Computed values

a-In-Ga-O (cation ratio In:Ga = 1:5), Ga atom (bonded to 4 O at 1.84 to 1.89 Å) (the highest in coupling of 3 such), defect-free, quenched sample 3 / r2SCAN with semicore states (remark: such values missed their lab check; a learned potential made the glass) / quadrupole coupling C_Q of ⁷¹Ga 14.2 MHz
a-Ga-Zn-O (cation ratio Ga:Zn = 5:1), Ga atom (bonded to 4 O; 2.33 Å from the defect) at interstitial H (charge -1; as a hydroxyl; nearest metals Ga at 2.3 Å, Ga at 2.4 Å, Ga at 2.4 Å, Zn at 2.7 Å and Ga at 3.1 Å) / r2SCAN (remark: such values missed their lab check; a learned potential made the glass; metals trap two of the electrons; includes a lasting rearrangement of the glass; the sign means little, as η is near 1) / quadrupole coupling C_Q of ⁷¹Ga -37.3 MHz / field-gradient asymmetry η 0.98